Compound	Space group	System	Functional	Remark	Result
bare Co(0001)	-	reaction Hf(NMe2)4 → C8H23HfN4* + H* (by C-H scission; Hf(NMe2)4 = tetrakis(dimethylamido)hafnium) at a full inhibitor layer of (dimethylamino)trimethylsilane (bound by SiMe3(NMe2) → SiC5H14N* + ½ H2; 2.0 per nm²), less one molecule per cell,, 1.47 nm² cell	r2SCAN+rVV10	not checked against measurements	energy of the adsorbed products relative to the separated reactants -2.06 eV
diffusion of the Ru self-interstitial along the coincidence interface of RuAl(110) with Ta-terminated WC-type TaN(0001)	-	6:10 lattice match, 24.7° rotation, strains of 1.6% and -0.5% in TaN	RPBE	the same calculation in r2SCAN missed its lab check; an idealized interface	barrier height for diffusive migration along [001] 1.12 eV; barrier height for diffusive migration along [11̄0] 1.12 eV; minimum migration barrier over directions, relative to the bulk value 1.06 eV; migration barrier in the easiest direction minus the bulk's, plus the segregation energy -0.49 eV
c-BN	-	B-site C (C_B), q = +1, defect density 1×10²⁰ cm⁻³, without phonon-carrier scattering	PBEsol (partly with r2SCAN force constants) + T-matrix and Boltzmann transport	the same calculation in r2SCAN missed its lab check on dopants that give free carriers	lattice thermal conductivity κL at room temperature in the mass-only approximation for defect scattering 866 W m⁻¹ K⁻¹
gas-phase dissociative electron attachment e⁻ + SeMe(SMe) → Se(SMe)⁻ + CH3	-	-	ωB97M-V//ωB97X-D3(BJ)	not checked against measurements	thermodynamic threshold energy at 0 K 0.49 eV
A-La₂O₃	-	La-site Zn (Zn_La)	r2SCAN with HSE06 band edges	r2SCAN misplaces the host's 4f levels; the host's gap may be too narrow; the carriers probably lie mostly on the host's atoms; this method missed its lab check	(+1/−1) transition level above the valence band 1.21 eV; (+1/−1) transition level below the conduction band 4.07 eV; (−1/−3) transition level above the valence band 4.59 eV; (−1/−3) transition level below the conduction band 0.69 eV
NH₂/NH-terminated amorphous Si₃N₄ (4.3 NH₂/nm², 4.3 NH/nm²)	-	(ethylcyclopentadienyl)(pyrrolyl)ruthenium adsorbed, surface cell area 1.16 nm²	transition-state theory on optB88-vdW//r2SCAN+rVV10	not checked against measurements; one patch of a glass that a learned potential made; the slab has a lower form	molecular desorption activation energy from the local Arrhenius slope at 250 °C 1.00 eV; 150 °C rate constant for desorption as the intact molecule, as log10(k/s⁻¹) 5.9; 250 °C rate constant for desorption as the intact molecule, as log10(k/s⁻¹) 8.2; 350 °C rate constant for desorption as the intact molecule, as log10(k/s⁻¹) 9.8; 450 °C rate constant for desorption as the intact molecule, as log10(k/s⁻¹) 10.9
dissociation of adsorbed CCHCHCHC into adsorbed CCHCHCC and H on the Al/Ir-terminated IrAl(110) surface	-	-	harmonic transition-state theory on optB88-vdW//rev-vdW-DF2	the same calculation in rev-vdW-DF2 missed its lab check on barriers	log10 of the forward rate constant in s⁻¹ at 200 °C -6.6; log10 of the forward rate constant in s⁻¹ at 300 °C -3.2; log10 of the forward rate constant in s⁻¹ at 400 °C -0.7; log10 of the backward rate constant in site⁻¹ s⁻¹ at 300 °C and unit coverages 1.0
Ir-site Cl at the commensurate IrAl(110)/TaN(0001) heterointerface, with TaN in the WC structure type and Ta-terminated	-	one solute atom per 1.14 nm², with TaN strained -0.4% and -4.2% to fit a 9:16 surface-cell match at 5.9° rotation	RPBE	not checked against measurements; an idealized interface, with no sites tried inside the TaN	E_seg,min (from a substitutional site in bulk IrAl, negative if bound) -1.64 eV
bare W(110)	-	reaction HfI4 → HfI3* + I* at a full inhibitor layer of trimethoxy(propyl)silane (bound by Si(nPr)(OMe)3 → SiC5H13O2* + CH2O* + ½ H2; 2.0 per nm²), 1.48 nm² cell, gas at 10 Pa	transition-state theory on r2SCAN+rVV10	not checked against measurements; from a constrained structure, not a true saddle; the inhibitors move aside, over an unknown barrier; the product can fall back, so it assumes a further step that takes 1 s; with estimated vibrations	log10 of the site-normalised net rate (s⁻¹) at 150 °C, parallel reactions not considered -0.2; log10 of the site-normalised net rate (s⁻¹) at 250 °C, parallel reactions not considered -2.9; log10 of the site-normalised net rate (s⁻¹) at 350 °C, parallel reactions not considered -4.7
Zn₂Sr	#74	DFT-r2SCAN optimised structure, a0 < c0 < b0	r2SCAN + Boltzmann transport with a constant mean free path	not checked against measurements	transverse ordinary magnetoresistance Δρ/ρ0 (three-axis mean, B × mean free path = 100 T·nm) 3.1 %; transverse ordinary magnetoresistance Δρ/ρ0 (three-axis mean, B × mean free path = 1000 T·nm) 71 %; longitudinal Lorentz-force magnetoresistance Δρ/ρ0 (three-axis mean, B × mean free path = 100 T nm) 1.7 %; longitudinal Lorentz-force magnetoresistance Δρ/ρ0 (three-axis mean, B × mean free path = 1000 T nm) 23 %
dissociation of adsorbed SiCl₂N(CH₃)₂ into adsorbed SiClN(CH₃)₂ and an adsorbed Cl atom on Si-terminated MnP-type RhSi(011) (axes b < a < c)	-	-	optB88-vdW//rev-vdW-DF2	the same calculation in rev-vdW-DF2 missed its lab check	reaction barrier measured from the adsorbed reactant 0.25 eV
InAs	#216	coherent twin boundary with (111) as the twin plane, rotation twin	DFT (r2SCAN)	not checked against measurements	planar fault energy 14.6 mJ/m²; unrelaxed fault energy 14.9 mJ/m²